Simulation summary

Fr2ZnTe2 (space group C2/c), neutral hydrogen interstitial defect, supercell size: 30 atoms by r2SCAN (remark: doubtful) => calculated maximum bandgap in the neighbourhood of the Fermi energy 1.212 eV
BaGa2Ge2 (space group Cmcm) by PBEsol => V/N 23.5 Å^3/atom
Ti4Nb3Pd (space group Pmmm), neutral niobium vacancy (14-fold site), 32-atom supercell, referenced to the pure elements by r²SCAN+SOC (remark: doubtful: it includes the strain energy of another functional's geometry) => defect formation energy 2.22 eV
Hf2VCN2 (space group P3m1) by MACE-MPA-0 (machine-learned potential) => polycrystalline shear modulus in the Voigt-Reuss-Hill approximation 139.8 GPa, Young's modulus (Voigt–Reuss–Hill average) 355.6 GPa, C11 445.8 GPa, C12 160.4 GPa, C13 172.2 GPa, C33 442.6 GPa
Zn2WO4 (space group C2/c) by SOGGA => calculated band-gap energy 1.24 eV
Zr2Si (dizirconium silicide) (space group I4/mcm), tungsten-on-zirconium substitution, 1 of 16 replaced by r²SCAN+SOC => energy of substitution 1.21 eV
β-SeO2 (space group Pmc21), H substituting for O (site 3 of 3), 1 in 16 by r²SCAN+D3(BJ) => lattice parameter along the a axis 5.096 Å, length of lattice vector b 4.506 Å, c-axis lattice parameter 7.470 Å, average bond length at the dopant site (2 nearest neighbors) 1.814 Å, relative change in volume per atom 0.864 %
Hg3Zn3S4Se2 (space group Pmm2) by HSE06 => calculated maximum bandgap in the neighbourhood of the Fermi energy 0.949 eV, calculated ε(lowest unoccupied) − ε(highest occupied) 0.949 eV
SrAg2In5, (010) film, about 12 Å thick (on the ordered crystal's own axes), with Pb for the outermost In by PBEsol => mean NN distance 2.872 Å, height difference Δz between the highest and lowest atoms 11.53 Å, shortest interatomic distance between a substituted site and the remainder of the film 2.967 Å
IrGeSe, (001)-cut slab, thickness ≈ 14 Å, indices referred to the ordered cell, S substituted for the outermost Se by N12 => DOS within ~0.2 eV of E_F 0.248 states/eV per atom
fcc palladium by r2SCAN => DOS within ~0.4 eV of E_F 1.749 states/eV per atom
PbBrI (space group Pnma), antimony-on-lead substitution, 1 of 8 replaced by PBEsol+SOC => total spin moment m_s of the cell 0.981 μB, largest atomic spin magnetic moment 0.311 μB, highest atom-resolved orbital moment m_L in absolute value 0.053 μB
Sn5S8Se2 (space group C2/m) by r²SCAN+D3(BJ)-ATM => E_form -0.55 eV per atom
ZrRh3Ge2 (space group P6_3/mmc), (10-10) facet, 7.3 Å thick film by r2SCAN => WF 4.69 eV
Ir5Co7 (space group Pmm2), neutral cobalt vacancy (site 4 of 7), supercell size: 48 atoms by r2SCAN => DOS within ~0.4 eV of E_F 0.886 states/eV per atom, spin polarization near E_F -35.77 %, total spin moment m_s of the cell 60.27 μB, largest atomic spin magnetic moment 2.127 μB
Ag4Hg2SiGeS2Te6 (space group Cm) by PET-OMat-S (machine-learned potential) => B_0 26 GPa